According to DFT-r2SCAN, Ti4VCN4 [Immm] (+0.8% biaxial strain in the (001) plane) has a maximum distance from N to its first-shell neighbors of 2.153 Å and a strain perpendicular to the (001) plane of -0.463 %.